First-principles data

Within r2SCAN, RhCu₂ (space group No. 63) is found to have a bulk modulus B0 of 191 GPa. TiNbInC (space group No. 164) was studied in MACE-MPA-0 (machine-learned potential), where its bulk modulus B0 equals 147 GPa. Within PBEsol, CaBiPO₆ (space group No. 149) is found to have a bulk modulus B0 of 111 GPa. Within PBEsol+SOC, Ga₃Al₃P₄N₂ (space group No. 156) is found to have a bulk modulus B0 of 103 GPa.